{"compound": "As1 Cu4", "space_group": "I4/m, no. 87", "system": "(110) facet, 8.2 Å film", "method": "GGA-PBEsol", "density of electronic states g(E) within roughly 0.2 eV on either side of the Fermi level [states/eV per atom]": 0.342}
{"compound": "N1 Si3 Ta5", "space_group": "P63/mcm, no. 193", "method": "rev-vdW-DF2", "density of electronic states g(E) within roughly 0.4 eV on either side of the Fermi level [states/eV per atom]": 0.371}
{"compound": "La2Rh3PtP4", "space_group": "C222", "method": "rev-vdW-DF2", "density of electronic states g(E) within roughly 0.4 eV on either side of the Fermi level [states/eV per atom]": 0.522}
{"compound": "O4 Sc1 W1", "space_group": "Cmmm, no. 65", "method": "GGA-PBEsol", "volume per atom [Å^3/atom]": 11.5}
{"compound": "In1 Pd1 Pt1 Y1", "space_group": "P-3m1, no. 164", "system": "neutral Pt vacancy defect, 32-atom cell", "method": "r²SCAN", "density of electronic states g(E) within roughly 0.4 eV on either side of the Fermi level [states/eV per atom]": 0.515}
{"compound": "Np1 Sb2", "space_group": "Cmce, no. 64", "method": "r²SCAN", "remark": "doubtful: it includes the strain energy of another functional's geometry", "formation energy [eV per atom]": -0.62}
{"compound": "Al1 C2 Sb1 Zr4", "space_group": "P-6m2, no. 187", "system": "(11-20) facet, 8.3 Å film", "method": "DFT-LDA", "remark": "doubtful: it includes the strain energy of another functional's geometry", "E_surf [J/m^2]": 2.04}
{"compound": "kusachiite (Bi2CuO4)", "system": "Mo substituting for Bi, 1 in 8", "method": "r²SCAN", "remark": "not the ground state; doubtful", "substitutional energy [eV]": -0.07}
{"compound": "TiClI2", "space_group": "Ama2", "method": "PBEsol+DMFT", "largest lasting magnetic moment of any d shell in the paramagnetic regime [Bohr magnetons]": 0.845, "highest instantaneous on-site magnetic moment of the d electrons [Bohr magnetons]": 1.527}
{"compound": "Ag1 Al1 Te2", "space_group": "Pmn21, no. 31", "method": "r2SCAN+SOC", "remark": "doubtful: it includes the strain energy of another functional's geometry", "formation energy [eV per atom]": -0.35}
{"compound": "Al3 Ba2 Ge4 Mg1", "space_group": "P-4m2, no. 115", "system": "neutral Ge vacancy defect (site 2 of 3), 30-atom cell", "method": "r²SCAN", "avg. 1NN radial relaxation around the defect (+ outward, − inward) [angstrom]": 0.159, "largest host-atom relaxation distance [angstrom]": 0.295}
{"compound": "HfGeO4", "space_group": "I41/a", "system": "As substituting for Ge, 25% As", "method": "AM05", "net spin magnetisation per cell [Bohr magnetons]": 0.999, "largest single-site spin moment (m_max) [Bohr magnetons]": 0.258}
{"compound": "Ba4 In1 O1", "space_group": "I41/a, no. 88", "method": "vdW-DF", "remark": "doubtful: it includes the strain energy of another functional's geometry", "formation energy [eV per atom]": -1.06}
{"compound": "La1 O2", "space_group": "Amm2, no. 38", "system": "(010) facet, 5.6 Å film", "method": "r²SCAN", "E_vac − E_CBM [eV]": 2.22}
{"compound": "O1 Sr2 Te1", "space_group": "P4/nmm, no. 129", "system": "P substituting for Te, 1 in 8", "method": "r2SCAN+rVV10", "remark": "doubtful: differences from other cells or methods may come from unequal k-meshes, smearings or other settings", "largest single-site spin moment (m_max) [Bohr magnetons]": 0.668}
{"compound": "In2 Ni1 Rh4 Zn1", "space_group": "P4/mmm, no. 123", "method": "GGA-PBEsol", "density of electronic states g(E) within roughly 0.4 eV on either side of the Fermi level [states/eV per atom]": 0.730, "electron spin polarization in an energy window around EF [%]": -35.66, "largest single-site spin moment (m_max) [Bohr magnetons]": 0.892}
{"compound": "Hf1 Mo1 Zr1", "space_group": "I4mm, no. 107", "system": "(100) facet, 6.7 Å film", "method": "HSE", "density of electronic states g(E) within roughly 0.2 eV on either side of the Fermi level [states/eV per atom]": 0.919}
{"compound": "Ca1 Cl1 S1", "space_group": "C2/m, no. 12", "method": "r2SCAN+D3(BJ)", "volume per atom [Å^3/atom]": 23.2}
{"compound": "Co1 H6 K2 O8 P2", "space_group": "C2/m, no. 12", "system": "S substituting for O (2-fold site), 1 in 16", "method": "PBEsol+DMFT", "largest lasting magnetic moment of any d shell in the paramagnetic regime [Bohr magnetons]": 2.890, "highest instantaneous on-site magnetic moment of the d electrons [Bohr magnetons]": 2.909}
{"compound": "Al6 As1 Sb5", "space_group": "C2, no. 5", "system": "(100) facet, 19.3 Å film", "method": "HSE12", "remark": "doubtful: it includes the strain energy of another functional's geometry", "E_surf [J/m^2]": 0.64}
{"compound": "Fe7InN2", "space_group": "Fm-3m", "system": "Si substituting for In, 1 in 4", "method": "HSE", "remark": "doubtful", "net spin magnetisation per cell [Bohr magnetons]": 73.36}
{"compound": "Hf3 Lu4 O12", "space_group": "P-1, no. 2", "system": "P substituting for O (site 6 of 6), 1 in 24", "method": "r2SCAN0", "calculated energy separation between the highest filled and lowest empty states [eV]": 2.957, "net spin magnetisation per cell [Bohr magnetons]": 1, "largest single-site spin moment (m_max) [Bohr magnetons]": 0.499}
{"compound": "Mg3 Pd2 Pt1 Y3", "space_group": "P31m, no. 157", "system": "Ag substituting for Mg, 1 in 9", "method": "GGA-PBEsol", "density of electronic states g(E) within roughly 0.4 eV on either side of the Fermi level [states/eV per atom]": 0.701}
{"compound": "Zr2AgAl2", "space_group": "P4/mbm", "system": "(100) surface, 6.6 Å film", "method": "HISS", "remark": "doubtful: it includes the strain energy of another functional's geometry", "E_surf [J/m^2]": 2.02}